Calculated properties

Q: What does ωB97M-V//r²SCAN+rVV10 give for CH2F2(ads) on bare monoclinic-phase HfO2(-111) (coverage 0.76 per nm², intact) (remark: not checked against measurements)?
A: The adsorption energy (negative if bound) is -0.88 eV.

Task: estimate the DFT (PBEsol) result for perovskite SrTiO3 with 1 In and 1 Nb both substituting for Ti per 8 formula units (lowest arrangement found, stress-free, space group P1, pseudocubic axes a ≤ b ≤ c) (remark: not checked against measurements; omits the quantum motion that keeps real SrTiO3 non-polar; includes local shifts around the defects).
Answer: mean polar displacement of Ti along a 0.050 Å, mean polar displacement of Ti along b 0.054 Å and mean polar displacement of Ti along c 0.104 Å

Q: What does r²SCAN ΔSCF give for an In atom (with a share of the trapped electrons; neighbours O at 2.11, 2.18 and 2.25 Å; nearest metal In at 2.89 Å; 4.06 Å from the defect) at interstitial H (charge -1; as a hydroxyl; nearest metals Zn at 2.4 Å, In at 2.5 Å, Zn at 2.7 Å, In at 2.9 Å and In at 3.0 Å) in In-Ga-Zn oxide (amorphous, 2:1:2 metal atomic ratio) (remark: not checked against measurements; a learned potential made the glass; it may ionize in a larger cell; metals trap two of the electrons, and in HSE06 such forms are almost never as stable as charge +1; without the cell's charged background, about 0.2 eV higher per unit of positive charge)?
A: The core-level In 3d binding-energy shift (relative to its element's mean in the defect-free film) is -0.49 eV.

Q: What does PBE0-D3(BJ)//ωB97X-D3(BJ) give for the gas-phase abstraction Co(EtCp)2 + OH → Co(cyclo[C(CH2CH2)CHCHCHCH])(EtCp) + H2O (remark: the same calculation in ωB97M-V missed its lab check on transition metals' reaction enthalpies; a species has a lower, rearranged form)?
A: The reaction enthalpy at 298 K is -70.8 kJ/mol.

Q: What does ωB97M-V//ωB97X-D3(BJ) give for the gas-phase oxidative addition of CH4 to IrCl(CO)2 to form IrH(CH3)Cl(CO)2 (remark: this method missed its lab check on activation energies)?
A: The activation enthalpy at 298 K (from separated reactants, singlet path) is 30.2 kJ/mol.

Q: What does HSE06 on r²SCAN geometries give for an In atom (bonded to 4 O; to 5 O without the defect; 3.94 Å from the defect) at an O vacancy with one H 2.2 Å away (charge -1; as H on metal; the missing O was bonded to 2 Ga and 1 Zn; the metals nearest to the vacant site are Ga at 1.6 Å, Zn at 1.7 Å, Ga at 2.7 Å, Zn at 3.1 Å and Zn at 3.2 Å) in In-Ga-Zn oxide (amorphous, 1:1:2 metal atomic ratio) (remark: such values missed their lab check, which had only other elements; a learned potential made the glass; metals trap two of the electrons, and in HSE06 such forms are almost never as stable as charge +1; includes a lasting rearrangement of the glass)?
A: The quadrupole coupling C_Q of ¹¹⁵In is -335 MHz.

Task: estimate the CCSD(T) with measured sublimation enthalpies and rev-vdW-DF2's formation energy of the solid result for the reaction Al(CH3CH(CH2)CH3)3(g) + Ru(EtCp)2(g) → RuAl(s) + 3 CH3C(CH2)CH3(g) + 14/3 CH3CCH(g) + 7/6 H2(g).
Answer: reaction enthalpy at 298 K 8.64 eV

Task: estimate the rev-vdW-DF2 result for (CH3)2NNH2 adsorbed on Ru(0001) precovered with 2.9 CH2CHCH2 per nm² (1.02 nm² cell).
Answer: net Bader charge on the adsorbate 0.12 e, work function change on adsorption -0.76 eV and highest harmonic wavenumber of the adsorbate 3265 cm-1

Q: What does r²SCAN ΔSCF on r²SCAN+rVV10 geometries give for a C atom (bonded to 3 H and Si; one of 3 alike) of intact adsorbed SiMe3(NMe2) on clean (110)-oriented In0.5Ga0.5As surface (coverage 0.69 per nm²) (remark: not checked against measurements; the alloy is an ordered stand-in)?
A: The core-level C 1s binding-energy shift (relative to C bonded to 3 H and Si in gaseous SiMe3(NMe2)) is -0.21 eV, the initial-state part of the C 1s shift (relative to C bonded to 3 H and Si in gaseous SiMe3(NMe2)) is 1.09 eV and the final-state (screening) part of the C 1s shift (relative to C bonded to 3 H and Si in gaseous SiMe3(NMe2)) is -1.30 eV.

Task: estimate the r²SCAN + a Boltzmann size-effect model result for LaCu2Si2 (I4/mmm) ((110) top surface, current along [1-11], single crystal with fully diffuse surfaces) (remark: not checked against measurements; its bulk resistivity comes from a calculation that missed its lab check).
Answer: thin-film resistivity at 295 K (5 nm thick) 24.2 μΩ cm, thin-film resistivity at 295 K (10 nm thick) 18.6 μΩ cm and thin-film resistivity at 295 K (20 nm thick) 15.5 μΩ cm

Q: What does LAK on r²SCAN geometries give for an O atom (bonded to 3 Ga; 3.34 Å from the defect) at interstitial H (charge -1; as a hydroxyl; nearest metals Ga at 2.6 Å, Ga at 2.7 Å, In at 2.9 Å, Ga at 3.0 Å and Ga at 3.4 Å) in InGaZnO4 (amorphous) (remark: such values missed their lab check; a learned potential made the glass; metals trap two of the electrons, and in HSE06 such forms are almost never as stable as charge +1; includes a lasting rearrangement of the glass)?
A: The quadrupole coupling C_Q of ¹⁷O is 5.04 MHz.

Task: estimate the DD-PBE0 on HSE06 geometries result for titanium in an interstitial position (Ti_i) in GaAs (charge +1, spin 3/2, about Td symmetry, nucleus: As with 4 Ga at 2.46 to 2.53 Å and 1 Ti at 2.85 Å, 2.85 Å from the atom with the most spin, mean of 6 alike) (remark: the isotropic part lacks core polarization).
Answer: isotropic ⁷⁵As hyperfine coupling a -3.34 MHz and axial ⁷⁵As hyperfine coupling b (A∥ = a + 2b) 8.72 MHz

Task: estimate the binary-encounter-Bethe (BEB) theory on G0W0 levels//ωB97X-D3(BJ) result for gaseous SiMe3Et (name: ethyltrimethylsilane) (remark: not checked against measurements).
Answer: electron energy at the peak of the ionization cross section 69 eV

Task: estimate the binary-encounter-Bethe (BEB) theory on G0W0 levels//ωB97X-D3(BJ) result for gaseous Rh(EtCp)(C2H4) (name: (ethylcyclopentadienyl)(ethylene)rhodium) (remark: not checked against measurements).
Answer: electron-impact ionization rate coefficient (Maxwellian electrons, kT = 2 eV) 2.1e-15 m³/s, electron-impact ionization rate coefficient (Maxwellian electrons, kT = 3 eV) 1.2e-14 m³/s, electron-impact ionization rate coefficient (Maxwellian electrons, kT = 5 eV) 5.7e-14 m³/s and electron-impact ionization rate coefficient (Maxwellian electrons, kT = 10 eV) 2.5e-13 m³/s

Q: What does r2SCAN meta-GGA give for P on Si's site with added H near the interface of HfO2/SiO2 on Si(001) (3.1 Å into the Si from interface 1, the upper (001) face of Si against SiO2) (remark: one site in one model; the passivant doesn't stay bonded at the defect; not checked against measurements)?
A: The passivation reaction energy (negative if exothermic) exchanging atoms with H2 molecules (Fermi level at mid-gap of Si) is 0.83 eV.

Task: estimate the TASK on r²SCAN geometries result for bulk SnO2 (P42/mnm) in which I substitutes for 3.12 mol% of the O (dopant density 1.7×10²¹ cm⁻³) (periodic array of neutral dopants, at the undoped r2SCAN lattice, site symmetry m, no spin-orbit coupling) (remark: not checked against measurements; the host is distorted throughout the cell; another form is close in energy, and other methods may prefer it; the Fermi level is uncertain).
Answer: Fermi level above the conduction band edge 1.421 eV